Simulation summary

At the PBEsol level, Co2Pt3Ni [C2/m] shows a shortest nearest-neighbor distance of 2.551 Å. At the HSE03 level, a (110)-oriented surface of CoSbO4 [Imma] (slab thickness = 6.3 Å) shows a theoretical energy band gap of 2.72 eV.